Simulation summary

Calculations on defect-spinel aluminium sulfide with HSE06+D3 yield a total magnetic moment per atom of 0.00 μB/atom.

Calculations on trigonal ordered Ge0.5Si0.5O2 (P3_121, #152) with hybrid DFT (HSE06) yield a calculated Eg (direct) of 6.59 eV, a volumetric mass density of 3.39 g/cm3 and an E_compound − E_competing phases of 21 meV/atom.

Calculations on hexagonal C3 Ta2 W1 (P6_3mc, #186) with DFT (r2SCAN) yield a calculated energy band gap of 0.00 eV.

With r2SCAN+rVV10, we obtain for hexagonal Ac3 Au1 Se7 Si1 (P6_3, #173) a minimum energy separation to the next conduction band for states near the CBM of 0.46 eV, a minimum directional electron effective mass of 0.60 m₀, a m*e along the heaviest axis of 0.90 m₀, a splitting between the spin-up and spin-down conduction band minima of 0.00 eV, an energy separation to the next conduction band at the CBM of 0.71 eV and a smallest energy separation to the next band among states near the valence band maximum of 0.00 eV.

Calculations on monoclinic Nb1 O6 Sr2 Tl1 (P2_1/c, #14) with DFT (r2SCAN) yield a mean atomic volume of 14.0 Å^3/atom.

With r2SCAN+U, we obtain for vanadium dioxide(M1) an overpotential for the oxygen evolution reaction (OER) of 1.52 V, a Gibbs free energy change for converting adsorbed OH to adsorbed O of 0.73 eV, a Gibbs free energy of OH adsorption of 0.86 eV and an absolute deviation of ΔG_O − ΔG_OH from 1.6 eV of 0.87 eV.

With derived from the study of a defect (r2SCAN, against HSE06's band edges), and from the study of self-trapping (r2SCAN, with the carrier's self-interaction removed), we obtain for Rb3VO4 (Pnma) a hole-to-proton replacement energy of -1.36 eV.

Calculations on ScAl2Ge (I4/mmm) with DFT (r2SCAN) yield a total magnetic moment per atom of 0.00 μB/atom.

With DFT (r2SCAN), we obtain for the (010) face of gamma-ZrNiH3 (spin-paired calculation) an electron work function of 3.10 eV.

With hybrid DFT (HSE06), we obtain for orthorhombic Cd1 O4 Si1 Zn1 (Pnma, #62) a calculated Eg (direct) of 4.03 eV.

With r2SCAN+U, we obtain for the (113) face of monoclinic O6 Ta1 Ti1 Tl1 (P2_1/c, #14) a surface energy γ of 1.07 J/m2.

With HSEsol, we obtain for orthorhombic Hg4 Mg11 Sn1 Te16 (C222, #21) (spin-paired calculation) a calculated energy band gap of 0.39 eV.

With r2SCAN+U, we obtain for cubic Mn1 O12 Sr4 Ti3 (Im-3m, #229) a largest atomic magnetic moment of 2.58 μB, a μ_0M_s of 0.00 T and a lowest energy among non-FM spin configurations, referenced to FM of -3 meV per magnetic atom.

Calculations on orthorhombic Ca3 Mo2 O9 (Pnma, #62) with DFT (r2SCAN) yield a ΔEf of -2.73 eV per atom.

Calculations on tetragonal Cu1 Ga4 V2 (P4/mbm, #127) with DFT (r2SCAN) yield a ΔEf of -0.25 eV per atom.

Calculations on Hg3Zn3Se4S2 (I-42d) with DFT (r2SCAN) yield a mean atomic volume of 24.7 Å^3/atom.